Calculated properties

When SnSTe (P3m1) is calculated with r2SCAN+D3(BJ) (remark: doubtful: it includes the strain energy of another functional's geometry), the heat of formation is -0.27 eV atom⁻¹.
When Ga3FeO6 (R3) is calculated with GGA-PBE (remark: doubtful: it includes the strain energy of another functional's geometry), the heat of formation is -1.72 eV atom⁻¹.
We ran GGA-PBEsol on Mo2Co2NiSi4 (P3m1) and found that its heat of formation is -0.25 eV atom⁻¹.
When TaNbMoWSe8 (Pmm2) is calculated with GGA-PBE (remark: doubtful: it includes the strain energy of another functional's geometry), the heat of formation is -0.71 eV atom⁻¹.
We ran r²SCAN on CoNiAl2 (P4/mmm) and found that its heat of formation is -0.62 eV atom⁻¹.
When In2GaAl3P6 (P31m) is calculated with GGA-PBEsol, the heat of formation is -0.41 eV atom⁻¹.
When FeTi2O4 (Fd-3m) is calculated with GGA-PBE (remark: doubtful: it includes the strain energy of another functional's geometry), the heat of formation is -2.49 eV atom⁻¹.
When CrNbC2 (P-6m2) is calculated with GGA-PBEsol (remark: doubtful: it includes the strain energy of another functional's geometry), the heat of formation is -0.06 eV atom⁻¹.
When SnSi2Ge3 (Cmc21) is calculated with PET-OMat-S (machine-learned potential), the heat of formation is 0.04 eV atom⁻¹.
When a sheet of Cr2AsPS8 is calculated with GGA-PBE (remark: doubtful: it includes the strain energy of another functional's geometry), the heat of formation is -0.36 eV atom⁻¹.
We ran PBE+D3(BJ) on Li3PSe2S2 (Fmm2) (remark: doubtful: it includes the strain energy of another functional's geometry) and found that its heat of formation is -0.89 eV atom⁻¹.
When AlGa3PAs2Sb (Cm) is calculated with PET-OMat-S (machine-learned potential), the heat of formation is -0.30 eV atom⁻¹.